Calculated properties

(10-10)-oriented α-quartz SiO2 surface in P3121, no. 152, 5.7 Å film; LDA; VBM depth below vacuum: 8.6 eV; vs observed: SiO2 (amorphous): ionisation energy 9.4 eV
4H-NbSe2 in P-6m2, sheet, 5 layers; r²SCAN; electronic DOS in a window of about ±0.2 eV centered on the Fermi energy: 0.840 states/eV per atom